DFT results

Calculations on AlVO4 (F-43m) (-1% biaxial strain in the (001) plane) with MS2 yield an E(ε) − E(0) of 1.040 meV per atom and an average in-plane stress (tensile positive) of -0.767 GPa.